CuAl5 (P-62m) by LDA (VWN) → calculated band gap 0.00 eV
WNbMo6 (Amm2) by TPSS → calculated band gap 0.00 eV
CsInS2 (I4/mcm) by LDA → calculated band gap 1.97 eV
AgTaF6 (silver hexafluorotantalate) (R-3m) by GW (G₀W₀@HSE06) → calculated band gap 7.84 eV
GeS2 (germanium disulphide) (P6_3mc) by HSE06+D3(BJ) → calculated band gap 1.26 eV [experimental value: GeS2 (phase not stated): band gap 3.4 eV]
LaYV2O8 (I-4m2), 6 GPa by HSE06 → calculated band gap 4.62 eV
CuAl3 (P2_1/m), in the AgAl3 lattice by HISS → calculated band gap 0.00 eV
ZnCd3Se2Te2 (Amm2) by RS-DDH → calculated band gap 1.37 eV
NaAlO2 (sodium aluminum dioxide) (I-42d) by HSE06 → calculated band gap 5.84 eV
LiMoOsAl (F-43m), (001)-plane biaxial strain: -1.2% by PBEsol → calculated band gap 0.00 eV
Cs2CdHgSb2 (P-6m2) by mBEEF → calculated band gap 0.00 eV
PbGe3 (P-4m2) by OFR2 → calculated band gap 0.00 eV
NbAl2Mn3 (P4/mmm), in the HfAl2Mn3 lattice by HSE06 → calculated band gap 0.00 eV
Y4O4IBr3 (Cm) by HSE06+D3(BJ) → calculated band gap 3.59 eV
GaWCN (P3m1) by MS2 → calculated band gap 0.00 eV
NbNiSn (F-43m), at 1.5 GPa by OFR2 → calculated band gap 0.00 eV